DFT (PBEsol) gives In₂Ca₃O₅Se (P4/mmm) an effective mass of electrons of 0.20 m_e.

DFT (r2SCAN) gives Pb6CdS7 (I4/mmm) (+0.5% biaxial strain in the (001) plane) a unit cell dimension a of 4.222 Å, a lattice parameter c of 41.23 Å, a density ρ of 7.139 g cm⁻³, an average nearest-neighbour interatomic distance of 2.775 Å, a shortest Cd nearest-neighbour distance of 2.607 Å and a largest Cd–ligand distance in the first coordination shell of 2.986 Å.

hybrid DFT (HSE06) gives Ca₃SO₆ (R-3) a calculated bandgap of 6.18 eV.

MGGAC predicts that CoTaTi₂ (Ama2) (on the lattice of Ti2TaIr) has an electronic density of states near the Fermi level (within about 0.2 eV) of 1.143 states/eV per atom.

hybrid DFT (HSE06) gives BiSc₅Se₄ (Immm) (-1% biaxial strain in the (001) plane) an electronic density of states near the Fermi level (within about 0.2 eV) of 0.464 states/eV per atom.

DFT (PBEsol) gives CsCl-type YMg a compression modulus of 43 GPa. When YMg (Pm-3m) is measured, the bulk modulus is 42 GPa (Voigt average from measured stiffnesses).

DFT (r2SCAN) gives In₆Ag₃Ni₂Co (Pm) an electronic density of states near the Fermi level (within about 0.4 eV) of 0.438 states/eV per atom.

TM predicts that SnAlAu₂Ba (P4/nmm) (at 2 GPa) has an electronic density of states near the Fermi level (within about 0.2 eV) of 0.562 states/eV per atom.

DFT (r2SCAN) predicts that K2CaTiSe4 (P1) has a ΔH_f of -1.61 eV/atom.

DFT (PBEsol) gives ScBiO4 (Cmmm) (at 4 GPa) an effective mass of electrons of 0.22 m_e.

DFT (r2SCAN) gives IrY₆O₁₂ (R-3) (+3% uniaxial strain along [0001]) a magnetic moment of 0.16 μ_B/atom.

DFT (r2SCAN) predicts that SnCd₂S₃ (Immm) has an electronic density of states near the Fermi level (within about 0.4 eV) of 0.092 states/eV per atom.

hybrid DFT (HSE06) predicts that W₆MoTa (Cmmm) has a calculated bandgap of 0.00 eV.

DFT (r2SCAN) predicts that CoCa₈ (Fm-3m) (+0.75% uniaxial strain along [110]) has a volume of 38.6 Å³ per atom.

DFT (LDA) predicts that CdPb₂S₃ (I4/mmm) has a ΔH_f of -0.59 eV/atom.

hybrid DFT (HSE06) gives DyOF (R-3m) an electronic density of states near the Fermi level (within about 0.2 eV) of 1.082 states/eV per atom, a degree of spin polarisation around E_F of -100 % and a largest local magnetic moment (spin contribution) of 4.934 μ_B.